r²SCAN predicts that a neutral Sn-site vacancy (site 2 of 2) in MgPbSn4Se6 [P2/m] (pure-element reservoirs, 24-atom supercell) has a formation energy of 0.5 eV.